First-principles data

| Compound | Space group | Case | Functional | Result |
|---|---|---|---|---|
| Nb5WMn4 | P4/mmm | - | PBEsol+DMFT | largest lasting moment of a d shell in the paramagnet 0.217 μB; largest instantaneous moment of a d shell 1.897 μB; mass enhancement of the quasiparticles 1.232 |
| CaTlI3 | P2_1/m, #11 | two-dimensional crystal, 3 monolayers | r²SCAN+rVV10 | cleavage energy 0.24 J/m2 |